| formula | space group | system | functional | valence band maximum below the vacuum level [eV] |
|---|---|---|---|---|
| Ga$_2$Al$_2$PSb$_3$ (010) | Cm | 4.2 Å thick | HSE | 5.6 |